First-principles data

Formula & Space group & System & Theory & Remark & Result \\
\hline
ULi$_{4}$K$_{2}$O$_{6}$ & P$\bar{3}$m1 & - & HSE06 hybrid DFT & doubtful & hole mass (harmonic mean over directions) 2.352 m_e \\
ZnCd$_{2}$MgTe$_{4}$ & R3m & -2.25% biaxial strain in the (0001) plane, other dimensions held & r2SCAN meta-GGA & - & hole mass (harmonic mean over directions) 0.340 m_e; energy relative to the unstrained cell 11.13 meV/atom; mean in-plane stress, positive in tension -2.368 GPa \\